[r²SCAN] monoclinic hafnium oxide, defect pair of a vacant oxygen site and yttrium substituting for hafnium (Va_{O}–Y_{Hf}), charge +1, on the O site with 3 Hf at 2.04 to 2.14 Å, atom: Hf with 6 O at 2.02 to 2.15 Å, 2.3 Å from the defect: Hf Bader charge q (ground state) = 2.60 e, defect-induced change in the Bader charge on hafnium = -0.05 e